Computed values

- HZO (space group Pc), Y_Zr-Y_Zr associate, polar orthorhombic phase, Hf and Zr in alternate (001) planes, charge -1, spin 1/2, about C1 symmetry, nucleus: Hf with 7 O at 2.05 to 2.21 Å, 2.17 Å from the atom with the most spin: DD-PBE0 on HSE06 geometries (remark: this charge is never the stable one) site spin magnetisation (Voronoi-cell integration) -0.015 electrons
- bare GaAs(111)B-(2×2), neutral Bi atom on As's site, periodic surface cell, 1.66 nm²: r²SCAN+rVV10 mean length of the Bi atom's bonds to the host (in an adatom's place) 2.74 Å, mean length of the Bi atom's bonds to the host (in the top atomic layer (a site that bears an adatom)) 2.70 Å, mean nearest-neighbour Bi–host distance at a threefold site of the top atomic layer 2.68 Å, average Bi–host bond length for Bi in the third atomic layer 2.66 Å, ⟨d(Bi–host)⟩, layer 5 2.65 Å
- hydroxylated (101) face of α-cristobalite SiO₂ with 4.9 OH nm⁻² present as single silanols, band of the Si-O stretch of OH bonded to Si (3 modes per cell) at the reacting site after the step O-HfCl3* + N2H4 → O-HfCl2(NHNH2)* + HCl (earlier: HfCl4 binds at O-H and loses Cl as HCl), supercell cross-section 1.6 nm²: r²SCAN+rVV10 (remark: such values missed their lab check in r2SCAN+rVV10; the product may have lower forms) intensity-weighted ⟨ν̃_harm⟩ 963 cm^-1, harmonic wavenumber after deuteration (H → D) 948 cm^-1
- β-silicon nitride (space group P6₃/m), point defect Rh_Si, defects of charge +1 at 1×10²⁰ cm⁻³, no scattering by free electrons or holes, mean over crystal directions: r²SCAN + T-matrix and Boltzmann transport (remark: this method missed its lab check on dopants that give free carriers; the defect's scattering is probably a little low; may not be converged in the phonon mesh; this method makes the pure crystal's conductivity far too high) 300 K thermal resistivity rise due to defects 11 m K/kW
- single P adatom on bare CoSi2(111), ending in a Si-Co-Si trilayer: transition-state theory on rev-vdW-DF2 (remark: the same calculation in r2SCAN+rVV10 missed its lab check on barriers; the prefactor is assumed, and may be tenfold off) rate constant k_hop(25 °C) per path, easiest direction 3.4e+07 s⁻¹, rate constant k_hop(100 °C) per path, easiest direction 4.9e+08 s⁻¹, rate constant k_hop(250 °C) per path, easiest direction 1.1e+10 s⁻¹, rate constant k_hop(400 °C) per path, easiest direction 6.6e+10 s⁻¹
- gaseous PdH(hfac), name: (hexafluoroacetylacetonato)hydridopalladium: ωB97M-V without VV10//ωB97X-D3(BJ) μ 2.10 D
- Si(110) with a monolayer of H (one on each outermost Si atom), etch step (*Si)(*SiH)2SiH + H(g) → Si-H-Si, with the radical bridging the two atoms whose bond has parted (H• breaking the Si-Si chain bond), supercell cross-section 1.25 nm²: r²SCAN+rVV10 change in zero-point energy from the separated reactants to the product 0.10 eV
- amorphous mixed oxide of indium, gallium and zinc in the atomic proportions 1:2:1, O atom (neighbours Ga at 1.92 Å (which has 4 O), In at 2.14 Å (4 O), In at 2.17 Å (6 O); 1.97 Å from the defect) at an O vacancy with one H 3.7 Å away (charge 0; as H on metal; the missing O was bonded to 1 In and 2 Ga; the metals nearest to the vacant site are In at 1.7 Å, Ga at 1.8 Å, In at 2.7 Å, Ga at 2.8 Å and Ga at 3.2 Å): LAK on r²SCAN geometries (remark: a learned potential made the glass; it may ionize in a larger cell; this form is never the stable one in HSE06) local s spin magnetization inside the PAW sphere 0.008 electrons, atomic p spin population (PAW sphere) 0.082 electrons
- amorphous mixed oxide of indium, gallium and zinc in the atomic proportions 1:4:1, O atom (bonded to 3 Ga and 1 Zn; to 2 Ga and 1 Zn without the defect; 3.21 Å from the defect) at interstitial H (charge +1; as a hydroxyl; nearest metals Ga at 2.3 Å, Ga at 2.4 Å, Ga at 2.7 Å, Ga at 3.0 Å and Ga at 3.0 Å): LAK on r²SCAN geometries (remark: such values missed their lab check; a learned potential made the glass) ¹⁷O quadrupole coupling C_Q (eQV_zz/h) -3.25 MHz
- reaction HfCp2Cl2(g) + SiH3N(CH3)2(g) → HfSi(s) + 2 CpH(g) + CH3NCH2(g) + 2 HCl(g): optB88-vdW//rev-vdW-DF2 (remark: this method missed its lab check, putting depositions too far uphill) reaction energy (electronic) 5.28 eV, ΔrG at 200 °C, pi = 1 bar for every gas 3.03 eV, ΔrG at 300 °C, pi = 1 bar for every gas 2.60 eV, ΔrG at 400 °C, pi = 1 bar for every gas 2.17 eV
- the gas-phase addition WOCl4 + HCOOH → W(HCOO)(OH)Cl4: PW6B95-D3(BJ)//ωB97X-D3(BJ) (remark: not checked against measurements) enthalpy of the singlet transition state relative to the separated reactants at 298 K 43.3 kJ mol⁻¹
- baddeleyite (zirconia), Mg_Zr-N_O associate, charge +2, spin 1/2, on the O site with 3 Zr at a mean 2.09 Å, about C1 symmetry, nucleus: Zr with 6 O at 2.00 to 2.30 Å and 1 N at 2.63 Å, 2.63 Å from the atom with the most spin: DD-PBE0 on HSE06 geometries ⁹¹Zr quadrupole coupling constant CQ 55.8 MHz, site spin magnetisation (Voronoi-cell integration) 0.027 electrons
- interstitial Ag in porous organosilicate glass (SiCOH) (methyl:Si ratio 2:3), 0 charge state, average over supercells: PBEsol on r²SCAN geometries (remark: not checked against measurements; the glass is a bond-switching model) energy barrier to migrate 10 Å from the most stable site 0.08 eV
- Ni₂Al₃ (space group P3̄m1), point defect Nb_Ni, element-rich limits at μi = μi(pure element) or where a vacancy formation energy reaches zero, other compounds neglected: r²SCAN (remark: not checked against measurements; may not be converged with the cell's size) dissolution energy of Nb from bulk Nb (Ni-rich) 3.95 eV, dissolution energy of Nb from bulk Nb (Al-rich) 2.36 eV
- amorphous mixed oxide of indium, gallium and zinc in the atomic proportions 2:1:3, O atom (bonded to 2 In, 1 Ga and 1 Zn; 2.82 Å from the defect) at an O vacancy (charge 0; the missing O was bonded to 2 In and 1 Zn; nearest metals In at 1.7 Å, In at 2.2 Å, Zn at 2.4 Å, In at 3.0 Å and In at 3.1 Å): r²SCAN (remark: not checked against measurements; a learned potential made the glass; with the core hole its sign may differ) initial-state O 1s core-level binding energy shift relative to the O average in the defect-free film 0.07 eV, initial-state O 1s core-level shift (CLS) from the same atom's binding energy in the pristine structure 0.26 eV
- freestanding (110)-oriented rutile GeO₂ (P42/mnm) film 4 cation layers thick, 2×1 supercell, 2 HF adsorbed on each surface per 36 Å² cell: one-shot HSE06 on r²SCAN+rVV10 orbitals and geometries (remark: not checked against measurements; sensitive to the arrangement of H; the k-mesh can miss a band edge) electron affinity measured from the bulk EC to the mean of the two surface vacuum levels 5.37 eV
- cyclo-CH₂CH₂CH₂CHCH_ads at the Al/Ru-terminated RuAl(110) surface: detailed balance with unit sticking on rev-vdW-DF2 (remark: this method missed its lab check on binding energies) log10(k_des/s⁻¹) at 200 °C 2.7, log10(k_des/s⁻¹) at 300 °C 5.3, log10(k_des/s⁻¹) at 400 °C 7.1
- monoclinic HfO2 (space group P21/c), S on O's site, charge +2, at a 3-fold site of O, C1 symmetry, atom: the defect's S, with 1 O and 3 Hf as neighbours: RPBE at r²SCAN's lattice Einstein wavenumber ν̃_E in the stiffest direction with the remaining atoms held fixed 442 cm^-1
- ZnInGaO4 (space group R3m), Fe on In's site, ordered model, neutral, 5 unpaired electrons: r²SCAN + T-matrix (remark: not checked against measurements; leaves out scattering by the defect's spin or reorientation; the real, disordered material conducts heat much less well) ν_res, lowest resonant scattering frequency of phonons, sharp or broad, from phase shifts 3.3 THz
- hexagonal La2O3 (space group P-3m1), N on O's site, net spin 0 μB at charge +5 and 1 μB at charge +4: HSE (remark: an unsure charge correction) mass-weighted lattice relaxation ΔQ between the +5 and +4 charge states 3.76 amu^½ Å, largest atomic displacement between the +5 and +4 charge states 0.19 Å
- SiMe3(NMe2) adsorbed on fluorinated rutile SnO2(110), with 4.7 terminal F and 4.7 bridging F per nm², adsorbed without dissociation, 0.78/nm²: RPBE-D3//r²SCAN+rVV10 (remark: not checked against measurements; the gap nearly closes, so it's sensitive to the cell and method; depends on the slab's thickness; at best metastable, as a reacted form is lower in r2SCAN+rVV10) E_slab+ads − E_slab − E_ads,free -1.44 eV
- N₂O adsorbed on the Ru(0001) surface precovered with 9.8 × 10^14 CO/cm², cell cross-section 1.02 nm^2: rev-vdW-DF2 d(N_ads–Ru_surf), shortest 2.10 Å, d(N–N) in the adsorbate 1.14 Å, adsorbate N–O bond length 1.18 Å
- parallel two-layer stack with GaS (AbbA sites) below and MgCl₂ (CaB sites) above, atomic planes listed from the bottom, A/B/C for anions, layers strained to share one in-plane unit cell: HSE06-D3(BJ) on r²SCAN+rVV10 geometries (remark: not checked against measurements; sensitive to the layer spacing, which this method didn't relax) E − E(AbbA BcA) -0.91 meV per unit cell
- amorphous InGaO_x (In/Ga = 1/5), O atom (bonded to 3 Ga; 2.37 Å from the defect) at an O vacancy (charge +2; the missing O was bonded to 3 Ga; nearest metals Ga at 1.8 Å, Ga at 2.0 Å, Ga at 2.3 Å, Ga at 2.5 Å and Ga at 3.2 Å): LAK on r²SCAN geometries (remark: such values missed their lab check; a learned potential made the glass; includes a lasting rearrangement of the glass) ¹⁷O quadrupole coupling C_Q (eQV_zz/h) 4.47 MHz